LiZnBO3 (P-1), Ge dopant on a B site (site 2 of 2), 1 of 8 replaced by r2SCAN+D3(BJ)-ATM => cell spin magnetic moment 1 μ_B, highest spin magnetic moment among all atomic sites 0.132 μ_B
LuCuPbSe3 (Cmcm), Zr substituting for Lu, 1 in 6 by r2SCAN+rVV10 (remark: doubtful: the moment doesn't fit the electron count, so bands are partly filled on this k-mesh) => cell spin magnetic moment 0.737 μ_B, highest spin magnetic moment among all atomic sites 0.260 μ_B